HSE06 gives O-on-As defect near the interface of Al2O3 on an As-terminated In0.5Ga0.5As(001) substrate (9.4 Å into the In0.5Ga0.5As from interface 2, the lower As-terminated (001) face of In0.5Ga0.5As against Al2O3, at a site bonded to 2 Ga + 2 In, Fermi level at the VBM of In0.5Ga0.5As, against O2 molecules and grey As) (remark: one site in one model; not checked against measurements) a formation energy, charge state +1 of -1.04 eV, a formation energy, charge state 0 of -0.17 eV and a formation energy, charge state -1 of 0.41 eV. optB88-vdW//rev-vdW-DF2 gives CH2OH* on CH2CHCH2-precovered Mo(321), 2.7 CH2CHCH2 nm⁻² (supercell area of 1.11 nm²) (remark: the same calculation in rev-vdW-DF2 missed its lab check on clean surfaces) an energy of formation from CH4(g), H2O(g) and H2(g) of 0.61 eV and a coverage-induced change in adsorption energy from the clean surface (positive if weaker) of 0.33 eV. r²SCAN+rVV10//rev-vdW-DF2 gives OH adsorbed on Rh(111) precovered with 1.9 (Cp) per nm² (1.57 nm² cell) (remark: the same calculation in rev-vdW-DF2 missed its lab check on clean surfaces; the slab's lower magnetic state isn't used) an energy of formation from H2O(g) and H2(g) of -0.14 eV. r²SCAN+rVV10//rev-vdW-DF2 gives CCCH2CH2C(O)O/Ir(100) (remark: the same calculation in rev-vdW-DF2 missed its lab check) an energy of formation from CH4(g), H2O(g) and H2(g) of 4.85 eV. HSE06 gives a Si vacancy near the Si2N2O/Si(001) interface (in Si, 5.0 Å from interface 2, site coordinated by 4 Si, E_F at the Si VBM, chemical potential referenced to Si) (remark: one site in one model; a nearby site is lower; a lower state of another sort isn't counted; the carrier is trapped on other atoms nearby; not checked against measurements) a formation energy, charge state -2 of 5.56 eV. optB88-vdW//rev-vdW-DF2 predicts that Pt(CH3)(CO)2 adsorbed on Pt(111) (remark: the same calculation in rev-vdW-DF2 missed its lab check; a ligand is bound by another atom than usual) has a reaction energy to form it from solid platinum and gaseous CH4, H2O and H2 of 2.97 eV. RPBE//rev-vdW-DF2 predicts that CHCHCCHCH adsorbed on Al/Cu-terminated η2-CuAl(001) (axes b < c < a) (remark: the same calculation in rev-vdW-DF2 missed its lab check) has an energy of formation from CH4(g) and H2(g) of 7.12 eV. RPBE//rev-vdW-DF2 predicts that CCHCHCHCC on Al/Ru-terminated RuAl(110) (remark: the same calculation in rev-vdW-DF2 missed its lab check) has an energy of formation from CH4(g) and H2(g) of 8.06 eV. optB88-vdW//rev-vdW-DF2 predicts that Me-amd adsorbed on Si-terminated NiSi2(111) precovered with 5.2 CH3 per nm² (1.15 nm² cell, Me-amd: N,N'-dimethylacetamidinate) (remark: the same calculation in rev-vdW-DF2 missed its lab check on clean surfaces) has an energy of formation from CH4(g), NH3(g) and H2(g) of 3.25 eV and a coverage-induced change in adsorption energy from the clean surface (positive if weaker) of 0.36 eV. HSE06+D3(BJ) predicts that an interstitial O defect in the near-interface region of an amorphous HfO2/monolayer WS2 stack (0.1 Å into the monolayer WS2 from interface 1, bonded to 1 S at charge 0, bonded to 1 H + 1 Hf at charge -2, Fermi level at the VBM of monolayer WS2, against O2 molecules) (remark: one site in one model; not checked against measurements) has a formation energy, charge state 0 of -0.70 eV and a formation energy, charge state -1 of 1.24 eV. HSE06+D3(BJ) gives an O vacancy near the interface of amorphous SiO2 on monolayer MoS2 (7.3 Å inside amorphous SiO2 from interface 2, site coordinated by 2 Si, Fermi level at the valence band maximum of single-layer MoS2, relative to O2 molecules) (remark: one site in one model; not checked against measurements) a formation energy, charge state +1 of 6.90 eV and a formation energy, charge state 0 of 5.79 eV. HSE06 predicts that Sn on Si's site near the interface of pseudomorphic Si0.75Ge0.25 on Si(001) (2.0 Å into the Si from interface 1, at a site bonded to 4 Si, Fermi level at the VBM of Si0.75Ge0.25, against grey Sn and Si) (remark: one site in one model; a hybrid's energy for a metal is a doubtful reference; not checked against measurements) has a formation energy, charge state 0 of 0.59 eV.